low-density amorphous structure of InGaZnO₄ at 4.75 grams per cubic centimetre, In atom (with a share of the trapped electrons; neighbours O at 2.13 and 2.19 Å; nearest metal Zn at 3.25 Å; 3.08 Å from the defect) at an O vacancy holding one H (charge -1; as H on metal; the missing O was bonded to 2 In and 1 Ga; nearest metals Ga at 1.9 Å, In at 2.0 Å, In at 3.1 Å, Zn at 3.1 Å and In at 3.8 Å) by HSE06 ΔSCF on r2SCAN geometries (remark: not checked against measurements; a learned potential made the glass; it may ionize in a larger cell; metals trap two of the electrons, and in HSE06 such forms are almost never as stable as charge +1; without the cell's charged background, about 0.2 eV higher per unit of positive charge) → In 3d core-level shift (CLS) from the mean In binding energy in the pristine film -1.03 eV